Calculated properties

formula, system, functional, remark, result
reaction AlH2(dmap)* → AlH2* + dmap* on Al/Cu-terminated θ-CuAl2(101), dmap: 1-dimethylamino-2-propoxide, harmonic transition-state theory on r2SCAN+rVV10//rev-vdW-DF2, "the same calculation in rev-vdW-DF2 missed its lab check on barriers; the barrier may be far too high, as the path may not begin at the reactant's lowest pose; DFT didn't follow the whole path", log10 of the backward rate constant in site⁻¹ s⁻¹ at 300 °C and unit coverages 8.0; common logarithm of the reaction probability per molecule striking the surface from the gas at 300 °C 0.0
O3(ads) → O2(ads) + O(ads) on Rh(111) at a CO precoverage of 9.9 nm⁻², 1.01 nm² surface supercell, harmonic transition-state theory on r2SCAN+rVV10//rev-vdW-DF2, the same calculation in rev-vdW-DF2 missed its lab check on clean surfaces' barriers; the slab's lower magnetic state isn't used, log10 of the backward rate constant in site⁻¹ s⁻¹ at 300 °C and unit coverages -5.0; log10 of the unblocked reaction probability per gas-surface encounter at 300 °C (no blocking by the layer) 0.0
SiF2I2* dissociation to SiF2I* and I* on NiSi(010) with mixed Ni/Si termination (indexed with b < a < c), -, harmonic transition-state theory on RPBE//rev-vdW-DF2, -, log10 of the backward rate constant in site⁻¹ s⁻¹ at 300 °C and unit coverages -0.4; common logarithm of the reaction probability per molecule striking the surface from the gas at 300 °C -9.8
the reaction RuO(PhEt)* → Ru(PhEt)* + O* on Ru(10-15), PhEt: ethylbenzene, harmonic transition-state theory on rev-vdW-DF2, "this method missed its lab check on barriers; an adsorbate's ring lies on the surface, and has nearly left its metal; the barrier may be too low, as DFT didn't follow the whole path", log10 of the backward rate constant in site⁻¹ s⁻¹ at 300 °C and unit coverages 5.6
the reaction Si2H6* → SiH3SiH2* + H* on Ni-terminated δ-Ni2Si(100) (axes b < a < c) precovered with 5.7 CO per nm², 1.05 nm² cell, harmonic transition-state theory on RPBE//rev-vdW-DF2, "the layer rearranges into a higher form than its reference, and a lower one may exist", log10 of the backward rate constant in site⁻¹ s⁻¹ at 300 °C and unit coverages 8.6
the reaction SiHCl3* → SiHCl2* + Cl* on Ru/Si-terminated CsCl-type RuSi(110) precovered with 7.2 Cl per nm², 0.97 nm² cell, harmonic transition-state theory on RPBE//rev-vdW-DF2, "the layer rearranges into a higher form than its reference, and a lower one may exist; an adsorbed state may be short-lived; the surface itself rearranges; DFT didn't follow the whole path", log10 of the backward rate constant in site⁻¹ s⁻¹ at 300 °C and unit coverages 3.4
HCOOH* + F* -> HCOO* + HF* on Ir (100), -, harmonic transition-state theory on rev-vdW-DF2, this method missed its lab check on barriers, log10 of the backward rate constant in site⁻¹ s⁻¹ at 300 °C and unit coverages 7.6